First-principles data

| formula | space group | method | calculated DD-RSH-CAM E_g(min. direct) − E_g(fundamental) [eV] |
|---|---|---|---|
| Cu2Ga2Te3S | C2 | DD-RSH-CAM with spin-orbit coupling | 0.00 |